First-principles data

We ran LAK + Boltzmann transport with a constant relaxation time on Ta₂NiSe₇ [C2/m, No. 12] (r2SCAN-relaxed structure, b < a < c) (remark: the same calculation in r2SCAN missed its lab check on Hall coefficients for a constant mean free path; without dispersion, so weakly bound layers or chains may lie too far apart; its Fermi surface is small, so slight doping could change this greatly; so anisotropic that a polycrystal's value can lie far from the mean) and found that its direction-averaged initial slope dρ_H/dB of the ordinary Hall resistivity at 295 K (negative if electron-like) is 53.4 ×10⁻¹⁰ m³/C.